r2SCAN+rVV10 gives the reaction Si-OH + CH3OH → Si-OCH3 + H2O of one molecule with one Si-OH bond in amorphous SiO₂ with one OH group per six Si atoms (Si₃₆O₇₅H₆ model) (at one 1.62 Å bond picked for a low product, with the attacked Si bonded to 4 O, and the leaving O to 1 H and 1 Si at an angle of 115° to the bond, in the product) (remark: the glass is a bond-switching model) an attacked-Si Bader charge of 3.26 e and a q_Bader(O of the molecule) of -1.39 e.
r2SCAN+rVV10 gives the reaction Si-O + H2 → Si-H + H-O of one molecule with one Si-O bond in densified amorphous SiO2 (at one 1.61 Å bond picked as typical, with the attacked Si bonded to 4 O, and the leaving O to 2 Si at an angle of 142° to the bond, with the molecule beside it, before it reacts) (remark: the glass is a bond-switching model) an attacked-Si Bader charge of 3.27 e, a Bader charge of the leaving oxygen of -1.63 e, a Bader charge of the molecule's attacking hydrogen of 0.02 e and a Bader charge on the transferred H atom of -0.02 e.
r2SCAN+rVV10 gives the reaction Si-Si + CH3OH → Si-OCH3 + H-Si of one molecule with one Si-Si bond in hydrogenated amorphous silicon, with 10% H (modelled as H12Si108) (at one 2.45 Å bond picked for a low transition state, with the attacked Si bonded to 1 H and 3 Si, and the leaving Si to 4 Si at angles of 109°, 119° and 122° to the bond, in the product) (remark: a learned potential made the glass) an attacked-Si Bader charge of 1.47 e, a Bader charge of the leaving silicon of 0.63 e, a q_Bader(O of the molecule) of -1.40 e and a Bader charge on the transferred H atom of -0.64 e.
r2SCAN+rVV10 gives the reaction Si-C + H2S → Si-SH + H-C of one molecule with one Si-C bond in amorphous Si₄₀O₄₀N₁₈C₁₀H₁₄ cell representing SiOCN with 11 at.% H (at one 1.88 Å bond picked as typical, with the attacked Si bonded to 2 O, 1 N and 1 C, and the leaving C to 2 H and 2 Si at angles of 106°, 106° and 129° to the bond, in the product) (remark: the glass is a bond-switching model) an attacked-Si Bader charge of 3.04 e, a Bader charge of the leaving carbon of -0.72 e, a q_Bader(S of the molecule) of -0.58 e and a Bader charge on the transferred H atom of -0.07 e.
r2SCAN+rVV10 predicts that the reaction Si-O + HBr → Si-Br + H-O of one molecule with one Si-O bond in La₂Si₂O₇ in the amorphous state (at one 1.66 Å bond picked for a low transition state, with the attacked Si bonded to 4 O, and the leaving O to 2 Si at an angle of 123° to the bond, with the molecule beside it, before it reacts) (remark: a learned potential made the glass; other bonds change too; the molecule is no longer intact at the start) has an attacked-Si Bader charge of 3.20 e, a Bader charge of the leaving oxygen of -1.56 e, a q_Bader(Br of the molecule) of -0.63 e and a Bader charge on the transferred H atom of 0.57 e.
r2SCAN+rVV10 gives the reaction Si-H + H2 → Si-H + H2 of one molecule with one Si-H bond in hydrogenated silicon-rich silicon nitride (SRN, a-SiN:H, H atomic fraction 13%) represented by Si₅₂N₅₆H₁₆ (at one 1.48 Å bond picked as typical, with the attacked Si bonded to 1 H and 3 N, and the leaving H to 1 Si, with the molecule beside it, before it reacts) (remark: the glass is a bond-switching model) an attacked-Si Bader charge of 2.99 e, a Bader charge of the leaving hydrogen of -0.67 e, a Bader charge of the molecule's attacking hydrogen of 0.01 e and a Bader charge on the transferred H atom of -0.02 e.